First-principles data

Calculations on a missing oxygen atom near the interface of o-Hf$_{0.5}$Zr$_{0.5}$O$_{2}$(100) on a-SiO$_{2}$ (0.3 Å into the orthorhombic Hf0.5Zr0.5O2 from interface 2, at a site bonded to 1 Hf + 1 Si + 1 Zr) with HSE06 (remark: one site in one model; this method missed its lab check) yield a vertical level above valence band of orthorhombic Hf0.5Zr0.5O2 (charge -1 to 0) of 4.01 eV, a reorganization energy in the final charge state, q = -1 → 0 of 1.09 eV and a configuration coordinate displacement ΔQ for the 0/-1 transition of 3.1 amu^½ Å.